DFT results

Rb2TiOs3O12 [C2]; r²SCAN; volume: 14.5 Å³/atom
Pd7Mg4Si6 [#229]; r²SCAN; electrons per atom (filled shells, Pd 4d): 9.3; band centre from the Fermi level (filled shells, Pd 4d): -4.39 eV; electrons per atom (filled shells, Si 3p): 3.1; band centre from the Fermi level (filled shells, Si 3p): -3.93 eV
HfZrCu2Ge4 [P4mm]; r²SCAN; nearest neighbours (Cu–Ge): 2.46 Å; nearest neighbours (Ge–Ge): 2.67 Å; nearest neighbours (Hf–Ge): 2.79 Å; nearest neighbours (Zr–Ge): 2.80 Å
Mo5Pt4 [I4/mmm]; r²SCAN; states at Fermi level with spin-orbit coupling: 0.74 per eV per atom
Ga3V7 [#12]; r²SCAN; volume: 14.0 Å³/atom
CuTeSeCl [#14]; r2SCAN+rVV10; mean Bader basin volume (Cu): 14.6 Å³; mean Bader basin volume (Te): 30.1 Å³; mean Bader basin volume (Se): 28.6 Å³; mean Bader basin volume (Cl): 26.5 Å³
Pt14CuGe [Cmmm]; r²SCAN; interband ε2 (3 eV): 11; interband ε2 (5 eV): 5.9
GaRh4La2Si3 [#115]; r²SCAN; absorption of a small sphere in water (400 to 700 nm): 19 μm²/μm³; absorption of a small sphere in water (700 to 1350 nm): 6.0 μm²/μm³